## e + GeF(NH2)3 → NH2 + GeF(NH2)2+ + 2e (dissociative ionization, gas phase)
CCSD(T)//ωB97X-D3(BJ) results
remark: not checked against measurements
thermochemical threshold energy at 0 K: 10.94 eV

## gas-phase dissociation Ge(vinyl)⁺ → Ge + C2H3⁺
ωB97M-V//ωB97X-D3(BJ) results
remark: not checked against measurements; an atom's spin-orbit lowering may be too small
dissociation energy at 0 K: 4.73 eV

## (2×1)-reconstructed Si(100) surface with one H per dimer atom, of which 3.4 per nm² are then replaced with F, recoil ejection of F from the surface, kick along the outward normal to the F atom, which has 1 F-Si bond to the surface and is outermost, 1.18 nm² cell at 0 K
RPBE on r2SCAN geometries results
remark: the same calculation in r2SCAN missed its lab check on differences between elements' cohesive energies
frozen-atom removal energy (to take neutral F far away with every atom frozen): 5.58 eV

## wurtzite ZnO (#186), zinc-site yttrium (Y_Zn), charge +1, no free-carrier scattering, 1e20 defects/cm³, averaged over directions
r2SCAN + T-matrix and Boltzmann transport results
remark: this method missed its lab check on dopants that give free carriers; the defect's scattering is probably a little low
lattice thermal conductivity at 200 K: 44.0 W/(m K)
lattice thermal conductivity at 400 K: 23.4 W/(m K)
lattice thermal conductivity at 600 K: 15.5 W/(m K)

## the aqueous equilibrium [TiO(H2O)5]²⁺ + C2H5NO2 ⇌ [TiO(C2H5NO2)(H2O)4]²⁺ + H2O, ligand, in any protonation state: glycinate
ωB97M-V/SMD//B3LYP-D4 with 12 explicit outer waters results
remark: not checked against measurements, and ωB97M-V/SMD's mean absolute error on binding constants is 1.8 log units
log10 of the equilibrium constant at 25 °C: 2.5
standard Gibbs energy of reaction at 25 °C: -14.1 kJ/mol

## SnS-structured monolayer GeSe, at -1% biaxial strain, in a form with the polar displacement turned along the zigzag axis, on the polar form's lattice
r2SCAN+rVV10 results
remark: not checked against measurements; the gap closes away from the polar form, so it's sensitive to the k-mesh
energy relative to the polar form: 498.95 meV per 4-atom cell

## adatom of O on free-standing puckered monolayer GeS
r2SCAN+rVV10 results
most stable charge with Fermi level in mid gap: 0.00 e

## O vacancy with 2 La in place of 2 Hf beside it near the interface of monoclinic HfO2(001) on amorphous SiO2, 0.7 Å into the monoclinic HfO2 from interface 1
DFT (r2SCAN) results
remark: one site in one model; shallow levels aren't counted
stable charge with the Fermi level at the VBM of monoclinic HfO2: 0.00 e
stable charge with the Fermi level at the CBM of monoclinic HfO2: -1 e

## unsupported (111) nanosheet comprising 5 cationic layers of orthorhombic Pbcn-HfO2, indexed on a 4.9 × 5.7 × 5.2 Å cell, at -1.5% biaxial strain, bare
r2SCAN+rVV10 results
remark: not checked against measurements
in-plane stress along the cell's 7.04 Å edge (of the equally strained bulk crystal, positive if tensile): -5.59 GPa
in-plane stress perpendicular to the cell's 7.04 Å edge (of the equally strained bulk crystal, positive if tensile): -4.25 GPa
in-plane shear stress magnitude along the cell's 7.04 Å edge (of the equally strained bulk crystal): 1.02 GPa

## CoAl (#221), V_Al–Cl complex, Cl next to 8 Co and 1 Al
DFT (r2SCAN) results
remark: run without spin, though r2SCAN would give the crystal moments; rough, from a coarse k-mesh
relaxation volume: 6.1 Å³

## gaseous SnCpCl3⁻, doublet, anion of: trichloro(cyclopentadienyl)tin
ωB97X-D3(BJ) results
largest Cl-Sn-Cp angle: 137 degrees

## (112) surface of anatase (I41/amd) TiO2, with water at a chemical potential of -1.5 eV from a free molecule's energy at 0 K, lowest termination found
r2SCAN+rVV10 results
remark: not checked against measurements
surface energy: 1.18 J/m²
water coverage: 0 H2O per nm²